compound & symmetry & method & ΔE_f [eV/atom] & lab value \\
\hline
magnesium hydride & Fd-3m, No. 227 & r²SCAN & 0.75 & MgH2 (rutile, P42/mnm): formation enthalpy -75.3 kJ/mol \\
VBrOF6 & P-1, No. 2 & r2SCAN+D4 & -2.02 & - \\